First-principles data

## 4H-SiC(0001) surface with every top-layer Si capped by one H, after 9.2 H per nm² are exchanged for I, surface area of 0.98 nm² per cell
r2SCAN+rVV10 results
remark: a rebuilt layer, which a real surface needn't reach; from a provisional projection; on the hexagonally stacked one of this polytype's two terraces
arithmetic mean of the I-Si ICOHP over added I atoms bonded to 1 Si: -5.24 eV
mean I-Si bond order (ICOBI) for added I bonded to 1 Si: 0.90